Relaxed structures from a DFT study of adsorbed atomic O on the (111) surface of Co (Fm-3m); unreconstructed, with the B step (close-packed, with a triangular microfacet), on the vicinal (332) surface with terraces 11.3 Å wide, one O per 7.3 Å of step

They can include metastable forms, forms that only their symmetry keeps from distorting, and reference structures, such as a clean host or a free molecule. Many lattices were held, and may come from another functional.

A slab (81 Co and 1 O atoms, net moment 134.2 μB), relaxed in PBEsol with the first 39 atoms held:
82
Lattice="7.3446 0 0 0 11.4832 0 0 0 23.6" pbc="T T F"
Co 1.224 7.307 5.502
Co 3.672 7.307 5.502
Co 6.121 7.307 5.502
Co 0 9.395 5.871
Co 2.448 9.395 5.871
Co 4.896 9.395 5.871
Co 1.224 0 6.24
Co 3.672 0 6.24
Co 6.121 0 6.24
Co 0 2.088 6.609
Co 2.448 2.088 6.609
Co 4.896 2.088 6.609
Co 1.224 4.176 6.978
Co 3.672 4.176 6.978
Co 6.121 4.176 6.978
Co 0 6.264 7.347
Co 2.448 6.264 7.347
Co 4.896 6.264 7.347
Co 1.224 8.351 7.716
Co 3.672 8.351 7.716
Co 6.121 8.351 7.716
Co 0 10.439 8.086
Co 2.448 10.439 8.086
Co 4.896 10.439 8.086
Co 1.224 1.044 8.455
Co 3.672 1.044 8.455
Co 6.121 1.044 8.455
Co 0 3.132 8.824
Co 2.448 3.132 8.824
Co 4.896 3.132 8.824
Co 1.224 5.22 9.193
Co 3.672 5.22 9.193
Co 6.121 5.22 9.193
Co 0 7.307 9.562
Co 2.448 7.307 9.562
Co 4.896 7.307 9.562
Co 1.224 9.395 9.931
Co 3.672 9.395 9.931
Co 6.121 9.395 9.931
Co 4.896 0 10.304
Co 0.002 11.481 10.303
Co 2.447 11.481 10.303
Co 1.224 2.091 10.671
Co 3.67 2.09 10.666
Co 6.123 2.09 10.666
Co 0 4.198 11.049
Co 2.449 4.198 11.049
Co 4.896 4.195 11.051
Co 1.224 6.279 11.423
Co 3.672 6.283 11.421
Co 6.121 6.283 11.421
Co 0.001 8.363 11.813
Co 2.447 8.363 11.813
Co 4.896 8.363 11.797
Co 1.224 10.44 12.169
Co 3.667 10.437 12.169
Co 6.126 10.437 12.169
Co 0.008 1.034 12.535
Co 2.44 1.034 12.535
Co 4.896 1.043 12.523
Co 1.224 3.137 12.884
Co 3.671 3.134 12.886
Co 6.121 3.134 12.886
Co 2.453 5.239 13.291
Co 4.896 5.237 13.292
Co 7.34 5.239 13.291
Co 1.224 7.266 13.582
Co 3.679 7.316 13.592
Co 6.114 7.316 13.592
Co 4.896 9.404 13.936
Co 2.495 9.362 14.019
Co 7.298 9.362 14.019
Co 3.706 0.031 14.309
Co 6.087 0.031 14.309
Co 1.224 0.038 14.401
Co -0.001 2.089 14.669
Co 2.449 2.089 14.669
Co 4.896 2.105 14.674
Co 1.224 4.122 14.991
Co 3.672 4.13 14.997
Co 6.121 4.13 14.997
O 1.224 9.888 15.218

A slab (81 Co and 1 O atoms, net moment 134.3 μB), relaxed in PBEsol with the first 39 atoms held:
82
Lattice="7.3446 0 0 0 11.4832 0 0 0 23.6" pbc="T T F"
Co 1.224 7.307 5.502
Co 3.672 7.307 5.502
Co 6.121 7.307 5.502
Co 0 9.395 5.871
Co 2.448 9.395 5.871
Co 4.896 9.395 5.871
Co 1.224 0 6.24
Co 3.672 0 6.24
Co 6.121 0 6.24
Co 0 2.088 6.609
Co 2.448 2.088 6.609
Co 4.896 2.088 6.609
Co 1.224 4.176 6.978
Co 3.672 4.176 6.978
Co 6.121 4.176 6.978
Co 0 6.264 7.347
Co 2.448 6.264 7.347
Co 4.896 6.264 7.347
Co 1.224 8.351 7.716
Co 3.672 8.351 7.716
Co 6.121 8.351 7.716
Co 0 10.439 8.086
Co 2.448 10.439 8.086
Co 4.896 10.439 8.086
Co 1.224 1.044 8.455
Co 3.672 1.044 8.455
Co 6.121 1.044 8.455
Co 0 3.132 8.824
Co 2.448 3.132 8.824
Co 4.896 3.132 8.824
Co 1.224 5.22 9.193
Co 3.672 5.22 9.193
Co 6.121 5.22 9.193
Co 0 7.307 9.562
Co 2.448 7.307 9.562
Co 4.896 7.307 9.562
Co 1.224 9.395 9.931
Co 3.672 9.395 9.931
Co 6.121 9.395 9.931
Co 2.441 0 10.298
Co 4.904 0 10.298
Co 0 11.481 10.309
Co 1.222 2.09 10.672
Co 3.672 2.085 10.676
Co 6.123 2.09 10.672
Co 2.448 4.197 11.049
Co 4.896 4.197 11.049
Co 0 4.198 11.051
Co 1.224 6.28 11.425
Co 3.672 6.277 11.423
Co 6.121 6.28 11.425
Co 0 8.359 11.799
Co 2.448 8.357 11.794
Co 4.896 8.357 11.794
Co 3.672 10.45 12.135
Co 1.222 10.436 12.189
Co 6.123 10.436 12.189
Co 2.448 1.041 12.519
Co 4.897 1.041 12.519
Co 0 1.037 12.553
Co 1.227 3.143 12.88
Co 3.672 3.14 12.886
Co 6.118 3.143 12.88
Co 0 5.25 13.301
Co 2.449 5.243 13.296
Co 4.895 5.243 13.296
Co 1.228 7.32 13.594
Co 3.672 7.309 13.594
Co 6.117 7.32 13.594
Co 2.477 9.39 13.928
Co 4.868 9.39 13.928
Co 0 9.35 14.039
Co 3.672 0.003 14.295
Co 1.241 0.002 14.408
Co 6.103 0.002 14.408
Co 0 2.131 14.666
Co 2.451 2.078 14.663
Co 4.894 2.078 14.663
Co 1.23 4.129 14.995
Co 3.672 4.118 14.994
Co 6.114 4.129 14.995
O 0 10.57 15.401

A slab (81 Co and 1 O atoms, net moment 134.5 μB), relaxed in PBEsol with the first 39 atoms held:
82
Lattice="7.3446 0 0 0 11.4832 0 0 0 23.6" pbc="T T F"
Co 1.224 7.307 5.502
Co 3.672 7.307 5.502
Co 6.121 7.307 5.502
Co 0 9.395 5.871
Co 2.448 9.395 5.871
Co 4.896 9.395 5.871
Co 1.224 0 6.24
Co 3.672 0 6.24
Co 6.121 0 6.24
Co 0 2.088 6.609
Co 2.448 2.088 6.609
Co 4.896 2.088 6.609
Co 1.224 4.176 6.978
Co 3.672 4.176 6.978
Co 6.121 4.176 6.978
Co 0 6.264 7.347
Co 2.448 6.264 7.347
Co 4.896 6.264 7.347
Co 1.224 8.351 7.716
Co 3.672 8.351 7.716
Co 6.121 8.351 7.716
Co 0 10.439 8.086
Co 2.448 10.439 8.086
Co 4.896 10.439 8.086
Co 1.224 1.044 8.455
Co 3.672 1.044 8.455
Co 6.121 1.044 8.455
Co 0 3.132 8.824
Co 2.448 3.132 8.824
Co 4.896 3.132 8.824
Co 1.224 5.22 9.193
Co 3.672 5.22 9.193
Co 6.121 5.22 9.193
Co 0 7.307 9.562
Co 2.448 7.307 9.562
Co 4.896 7.307 9.562
Co 1.224 9.395 9.931
Co 3.672 9.395 9.931
Co 6.121 9.395 9.931
Co 0 0.006 10.304
Co 2.448 0.006 10.304
Co 4.896 0 10.295
Co 1.224 2.096 10.678
Co 3.671 2.091 10.672
Co 6.122 2.091 10.672
Co 0.001 4.192 11.055
Co 2.447 4.192 11.055
Co 4.896 4.191 11.054
Co 1.224 6.28 11.43
Co 3.671 6.283 11.417
Co 6.121 6.283 11.417
Co 0.002 8.353 11.81
Co 2.446 8.353 11.81
Co 4.896 8.353 11.808
Co 1.224 10.438 12.165
Co 3.671 10.439 12.161
Co 6.122 10.439 12.161
Co 0.001 1.043 12.547
Co 2.447 1.043 12.547
Co 4.896 1.039 12.522
Co 1.224 3.132 12.902
Co 3.663 3.128 12.9
Co 6.13 3.128 12.9
Co 0.001 5.254 13.275
Co 2.447 5.254 13.275
Co 4.896 5.254 13.278
Co 1.224 7.309 13.624
Co 3.673 7.313 13.609
Co 6.12 7.313 13.609
Co 2.454 9.398 13.952
Co 4.896 9.398 13.954
Co 7.338 9.398 13.952
Co 1.224 11.44 14.306
Co 3.68 11.479 14.312
Co 6.113 11.479 14.312
Co 4.896 2.076 14.665
Co 2.489 2.049 14.761
Co 7.304 2.049 14.761
Co 1.224 4.219 15.009
Co 3.717 4.166 14.968
Co 6.076 4.166 14.968
O 1.224 2.659 15.95

A slab (81 Co and 1 O atoms, net moment 134.3 μB), relaxed in PBEsol with the first 39 atoms held:
82
Lattice="7.3446 0 0 0 11.4832 0 0 0 23.6" pbc="T T F"
Co 1.224 7.307 5.502
Co 3.672 7.307 5.502
Co 6.121 7.307 5.502
Co 0 9.395 5.871
Co 2.448 9.395 5.871
Co 4.896 9.395 5.871
Co 1.224 0 6.24
Co 3.672 0 6.24
Co 6.121 0 6.24
Co 0 2.088 6.609
Co 2.448 2.088 6.609
Co 4.896 2.088 6.609
Co 1.224 4.176 6.978
Co 3.672 4.176 6.978
Co 6.121 4.176 6.978
Co 0 6.264 7.347
Co 2.448 6.264 7.347
Co 4.896 6.264 7.347
Co 1.224 8.351 7.716
Co 3.672 8.351 7.716
Co 6.121 8.351 7.716
Co 0 10.439 8.086
Co 2.448 10.439 8.086
Co 4.896 10.439 8.086
Co 1.224 1.044 8.455
Co 3.672 1.044 8.455
Co 6.121 1.044 8.455
Co 0 3.132 8.824
Co 2.448 3.132 8.824
Co 4.896 3.132 8.824
Co 1.224 5.22 9.193
Co 3.672 5.22 9.193
Co 6.121 5.22 9.193
Co 0 7.307 9.562
Co 2.448 7.307 9.562
Co 4.896 7.307 9.562
Co 1.224 9.395 9.931
Co 3.672 9.395 9.931
Co 6.121 9.395 9.931
Co 0 0.009 10.307
Co 2.447 0.002 10.293
Co 4.898 0.002 10.293
Co 1.221 2.098 10.673
Co 3.672 2.092 10.659
Co 6.123 2.098 10.673
Co 0 4.2 11.064
Co 2.443 4.197 11.058
Co 4.901 4.197 11.058
Co 1.223 6.28 11.432
Co 3.672 6.28 11.426
Co 6.122 6.28 11.432
Co 0 8.354 11.811
Co 2.448 8.352 11.807
Co 4.897 8.352 11.807
Co 1.224 10.438 12.163
Co 3.672 10.435 12.156
Co 6.121 10.438 12.163
Co 0 1.04 12.547
Co 2.449 1.037 12.516
Co 4.896 1.037 12.516
Co 1.22 3.129 12.91
Co 3.672 3.143 12.864
Co 6.124 3.129 12.91
Co 0 5.238 13.302
Co 2.451 5.252 13.29
Co 4.893 5.252 13.29
Co 1.223 7.318 13.61
Co 3.672 7.319 13.605
Co 6.122 7.318 13.61
Co 2.448 9.402 13.949
Co 4.897 9.402 13.949
Co 0 9.408 13.954
Co 1.224 11.481 14.32
Co 3.672 11.464 14.3
Co 6.12 11.481 14.32
Co 2.472 2.055 14.644
Co 4.873 2.055 14.644
Co 0 2.056 14.808
Co 1.285 4.111 15.043
Co 3.672 4.121 14.962
Co 6.06 4.111 15.043
O 0 3.422 16.122

A slab (81 Co and 1 O atoms, net moment 134.7 μB), relaxed in PBEsol with the first 39 atoms held:
82
Lattice="7.3446 0 0 0 11.4832 0 0 0 23.6" pbc="T T F"
Co 1.224 7.307 5.502
Co 3.672 7.307 5.502
Co 6.121 7.307 5.502
Co 0 9.395 5.871
Co 2.448 9.395 5.871
Co 4.896 9.395 5.871
Co 1.224 0 6.24
Co 3.672 0 6.24
Co 6.121 0 6.24
Co 0 2.088 6.609
Co 2.448 2.088 6.609
Co 4.896 2.088 6.609
Co 1.224 4.176 6.978
Co 3.672 4.176 6.978
Co 6.121 4.176 6.978
Co 0 6.264 7.347
Co 2.448 6.264 7.347
Co 4.896 6.264 7.347
Co 1.224 8.351 7.716
Co 3.672 8.351 7.716
Co 6.121 8.351 7.716
Co 0 10.439 8.086
Co 2.448 10.439 8.086
Co 4.896 10.439 8.086
Co 1.224 1.044 8.455
Co 3.672 1.044 8.455
Co 6.121 1.044 8.455
Co 0 3.132 8.824
Co 2.448 3.132 8.824
Co 4.896 3.132 8.824
Co 1.224 5.22 9.193
Co 3.672 5.22 9.193
Co 6.121 5.22 9.193
Co 0 7.307 9.562
Co 2.448 7.307 9.562
Co 4.896 7.307 9.562
Co 1.224 9.395 9.931
Co 3.672 9.395 9.931
Co 6.121 9.395 9.931
Co 0.001 0.006 10.297
Co 2.448 0.006 10.297
Co 4.896 0.006 10.296
Co 1.224 2.103 10.673
Co 3.673 2.101 10.67
Co 6.12 2.101 10.67
Co -0.001 4.209 11.059
Co 2.449 4.209 11.059
Co 4.896 4.202 11.056
Co 1.224 6.284 11.432
Co 3.672 6.283 11.434
Co 6.121 6.283 11.434
Co 0 8.356 11.811
Co 2.449 8.356 11.811
Co 4.896 8.359 11.808
Co 1.224 10.44 12.165
Co 3.672 10.443 12.164
Co 6.12 10.443 12.164
Co 2.45 1.039 12.536
Co 4.896 1.043 12.526
Co 7.343 1.039 12.536
Co 1.224 3.119 12.855
Co 3.668 3.138 12.888
Co 6.125 3.138 12.888
Co 0.008 5.233 13.296
Co 2.44 5.233 13.296
Co 4.896 5.235 13.308
Co 1.224 7.324 13.609
Co 3.674 7.319 13.609
Co 6.119 7.319 13.609
Co 2.451 9.409 13.953
Co 4.896 9.408 13.952
Co 7.342 9.409 13.953
Co 1.224 0 14.322
Co 3.675 0.006 14.32
Co 6.118 0.006 14.32
Co 0.006 2.084 14.669
Co 2.443 2.084 14.669
Co 4.896 2.092 14.661
Co 3.681 4.13 15.013
Co 6.112 4.13 15.013
Co 1.224 4.138 15.088
O 1.224 4.7 16.598

A slab (81 Co and 1 O atoms, net moment 134.3 μB), relaxed in PBEsol with the first 39 atoms held:
82
Lattice="7.3446 0 0 0 11.4832 0 0 0 23.6" pbc="T T F"
Co 1.224 7.307 5.502
Co 3.672 7.307 5.502
Co 6.121 7.307 5.502
Co 0 9.395 5.871
Co 2.448 9.395 5.871
Co 4.896 9.395 5.871
Co 1.224 0 6.24
Co 3.672 0 6.24
Co 6.121 0 6.24
Co 0 2.088 6.609
Co 2.448 2.088 6.609
Co 4.896 2.088 6.609
Co 1.224 4.176 6.978
Co 3.672 4.176 6.978
Co 6.121 4.176 6.978
Co 0 6.264 7.347
Co 2.448 6.264 7.347
Co 4.896 6.264 7.347
Co 1.224 8.351 7.716
Co 3.672 8.351 7.716
Co 6.121 8.351 7.716
Co 0 10.439 8.086
Co 2.448 10.439 8.086
Co 4.896 10.439 8.086
Co 1.224 1.044 8.455
Co 3.672 1.044 8.455
Co 6.121 1.044 8.455
Co 0 3.132 8.824
Co 2.448 3.132 8.824
Co 4.896 3.132 8.824
Co 1.224 5.22 9.193
Co 3.672 5.22 9.193
Co 6.121 5.22 9.193
Co 0 7.307 9.562
Co 2.448 7.307 9.562
Co 4.896 7.307 9.562
Co 1.224 9.395 9.931
Co 3.672 9.395 9.931
Co 6.121 9.395 9.931
Co 0.002 0.003 10.301
Co 2.446 0.003 10.301
Co 4.896 0 10.305
Co 1.224 2.103 10.667
Co 3.673 2.102 10.668
Co 6.12 2.102 10.668
Co 4.896 4.207 11.049
Co 0.001 4.209 11.052
Co 2.447 4.209 11.052
Co 1.224 6.29 11.418
Co 3.672 6.29 11.415
Co 6.121 6.29 11.415
Co 0.001 8.362 11.83
Co 2.447 8.362 11.83
Co 4.896 8.377 11.782
Co 1.224 10.443 12.184
Co 3.673 10.452 12.154
Co 6.12 10.452 12.154
Co 2.449 1.05 12.518
Co 4.896 1.049 12.524
Co 7.344 1.05 12.518
Co 1.224 3.148 12.889
Co 3.674 3.145 12.888
Co 6.119 3.145 12.888
Co 4.896 5.247 13.293
Co 2.449 5.256 13.283
Co 7.344 5.256 13.283
Co 3.704 7.319 13.579
Co 6.089 7.319 13.579
Co 1.224 7.29 13.696
Co 4.896 9.421 13.932
Co 2.475 9.421 14.039
Co 7.318 9.421 14.039
Co 3.677 0.017 14.309
Co 6.116 0.017 14.309
Co 1.224 0.058 14.309
Co 2.452 2.098 14.671
Co 4.896 2.091 14.675
Co 7.341 2.098 14.671
Co 1.224 4.135 14.989
Co 3.673 4.13 14.99
Co 6.12 4.13 14.99
O 1.224 8.539 15.046

A slab (81 Co and 1 O atoms, net moment 134.3 μB), relaxed in PBEsol with the first 39 atoms held:
82
Lattice="7.3446 0 0 0 11.4832 0 0 0 23.6" pbc="T T F"
Co 1.224 7.307 5.502
Co 3.672 7.307 5.502
Co 6.121 7.307 5.502
Co 0 9.395 5.871
Co 2.448 9.395 5.871
Co 4.896 9.395 5.871
Co 1.224 0 6.24
Co 3.672 0 6.24
Co 6.121 0 6.24
Co 0 2.088 6.609
Co 2.448 2.088 6.609
Co 4.896 2.088 6.609
Co 1.224 4.176 6.978
Co 3.672 4.176 6.978
Co 6.121 4.176 6.978
Co 0 6.264 7.347
Co 2.448 6.264 7.347
Co 4.896 6.264 7.347
Co 1.224 8.351 7.716
Co 3.672 8.351 7.716
Co 6.121 8.351 7.716
Co 0 10.439 8.086
Co 2.448 10.439 8.086
Co 4.896 10.439 8.086
Co 1.224 1.044 8.455
Co 3.672 1.044 8.455
Co 6.121 1.044 8.455
Co 0 3.132 8.824
Co 2.448 3.132 8.824
Co 4.896 3.132 8.824
Co 1.224 5.22 9.193
Co 3.672 5.22 9.193
Co 6.121 5.22 9.193
Co 0 7.307 9.562
Co 2.448 7.307 9.562
Co 4.896 7.307 9.562
Co 1.224 9.395 9.931
Co 3.672 9.395 9.931
Co 6.121 9.395 9.931
Co 0.001 0.009 10.297
Co 2.448 0.016 10.31
Co 4.895 0.009 10.297
Co 1.227 2.106 10.676
Co 3.669 2.106 10.676
Co 6.121 2.101 10.664
Co 0.005 4.206 11.057
Co 2.448 4.205 11.066
Co 4.891 4.206 11.057
Co 1.226 6.29 11.426
Co 3.671 6.29 11.426
Co 6.121 6.292 11.419
Co 0 8.367 11.805
Co 2.448 8.369 11.808
Co 4.896 8.367 11.805
Co 6.121 10.447 12.16
Co 1.225 10.453 12.169
Co 3.672 10.453 12.169
Co 0 1.051 12.521
Co 4.897 1.051 12.521
Co 2.448 1.054 12.552
Co 1.229 3.148 12.914
Co 3.667 3.148 12.914
Co 6.121 3.16 12.865
Co 2.448 5.255 13.297
Co 4.9 5.272 13.282
Co 7.341 5.272 13.282
Co 1.225 7.338 13.605
Co 3.671 7.338 13.605
Co 6.121 7.34 13.603
Co 0 9.418 13.951
Co 2.448 9.426 13.956
Co 4.897 9.418 13.951
Co 1.223 0.019 14.325
Co 3.673 0.019 14.325
Co 6.121 0 14.307
Co 4.919 2.082 14.65
Co 7.322 2.082 14.65
Co 2.448 2.081 14.812
Co 1.161 4.144 15.043
Co 3.735 4.144 15.043
Co 6.121 4.151 14.957
O 2.448 3.457 16.12
